Simulation summary

trigonal ZnGa<sub>8</sub>Al<sub>6</sub> [P-3] by r2SCAN => interband ε2 (3 eV) 13, interband ε2 (5 eV) 2.5
rhombohedral Ca<sub>3</sub>Ni<sub>2</sub>Zn<sub>7</sub> [R-3m] by r2SCAN => mean Bader charge (Ca) 1.31 e, mean Bader charge (Ni) -0.47 e, mean Bader charge (Zn) -0.43 e
monoclinic Fr<sub>2</sub>Mn<sub>3</sub>Cl<sub>8</sub> [C2/m] by r²SCAN+U+rVV10 => field gradient Vzz (Fr) -31.1 ×10²¹ V/m², field gradient's asymmetry (Fr) 0.28
tetragonal La<sub>2</sub>Pd<sub>3</sub>AuAl<sub>4</sub> [P-4m2] by r2SCAN => states at the Fermi level per eV per atom of its element (La 5d) 1.13, states at the Fermi level per eV per atom of its element (La 4f) 0.098, states at the Fermi level per eV per atom of its element (Pd 4d) 0.23, states at the Fermi level per eV per atom of its element (Au 5d) 0.12, states at the Fermi level per eV per atom of its element (Al 3p) 0.73
rhombohedral Ta<sub>2</sub>GaC [R-3m] by r2SCAN => unscreened plasma energy of free electrons 5.37 eV, least unscreened plasma energy over polarisations 5.18 eV, lowest plasmon 19.71 eV, sunlight absorbed by an opaque piece 42 %, daylight through a 10 nm film 28 %, width of hyperbolic range 0.00 eV
MoSi2-type Au2Al [I4/mmm] by r2SCAN => states at the Fermi level per eV per atom of its element (Au 5d) 0.051, states at the Fermi level per eV per atom of its element (Al 3p) 0.23
tetragonal Mg<sub>5</sub>GaSn [P4/mmm] by r2SCAN => resistivity times mean free path along worst axis 21.9 ×10⁻¹⁶ Ω m²
hexagonal antiperovskite Ba<sub>3</sub>BiN by r²SCAN+rVV10 => shear modulus 16.8 GPa, Young's modulus 42.3 GPa, Poisson ratio 0.26, density 6.30 g/cm³, hydrostatic bulk modulus 29.1 GPa, universal anisotropy index 2.0
tetragonal LaFe<sub>2</sub>Si<sub>2</sub> [I4/mmm] by r2SCAN => interband ε2 (3 eV) 12, interband ε2 (5 eV) 9.6
monoclinic CsUOSe<sub>2</sub> [P2<sub>1</sub>/m] by r²SCAN+rVV10 => field gradient Vzz (Cs) -4.70 ×10²¹ V/m², field gradient's asymmetry (Cs) 0.47, quadrupole coupling size (Cs) 0.390 MHz, highest NQR line (Cs) 0.082 MHz, field gradient Vzz (O) -1.01 ×10²¹ V/m², field gradient's asymmetry (O) 0.23
tetragonal CuGaCrO<sub>4</sub> [P4<sub>1</sub>22] by r²SCAN+U => nearest neighbours (Cu–O) 1.96 Å, nearest neighbours (Ga–O) 1.97 Å, nearest neighbours (Cr–O) 1.98 Å
triclinic Mn<sub>2</sub>(CO<sub>3</sub>)<sub>3</sub> [P1] by r²SCAN+U shifted to the HSE06 gap => computed onset above band gap 0.03 eV, onset of direct absorption at 10 per μm 2.44 eV, direct absorption at 589 nm 0.00 per μm, efficiency of an ideal solar cell 0.5 μm thick by direct absorption 14.0 %
orthorhombic La(SeO<sub>3</sub>)Cl [Pnma] by r2SCAN => volume 21.2 Å³/atom
rhombohedral Sr<sub>3</sub>CdIrO<sub>6</sub> [R-3c] by r2SCAN => field gradient Vzz (O) 7.39 ×10²¹ V/m², field gradient's asymmetry (O) 0.77, quadrupole coupling size (O) 4.58 MHz, highest NQR line (O) 1.26 MHz
orthorhombic La<sub>2</sub>Pt<sub>3</sub> [Fdd2] by r2SCAN => resistivity times mean free path along worst axis 37.7 ×10⁻¹⁶ Ω m²
triclinic Rb<sub>2</sub>USi<sub>4</sub>O<sub>12</sub> [P-1] by r2SCAN => elastic constant (C45) -0.7 GPa, elastic constant (C46) 1.7 GPa, elastic constant (C56) -3.5 GPa